Calculated properties

[a mean-field microkinetic model on optB88-vdW//rev-vdW-DF2 (worse than guessing on published processes)] thermal atomic layer deposition of NiSi on Ni/Si-terminated NiSi(111) using Ni(Me-amd)2 followed by Si3H8, doses: 10 Pa for 2 s then 100 Pa for 10 s, with 5 s purges, Me-amd: N,N'-dimethylacetamidinate (remark: this model missed its lab check; growth from the precursor alone may be false; the precursor already loosens a ligand as it lands; the model has no sink for the precursor's carbon, so any that stays limits growth; saturation is unsure, as dense layers rebuild the surface; unlimited, CVD-like growth from an endless supply of gas, off the film's composition, with solid C favoured): net Ni growth per cycle (200 °C) = 1.1 atoms/nm², net Si growth per cycle (200 °C) = 2.2 atoms/nm²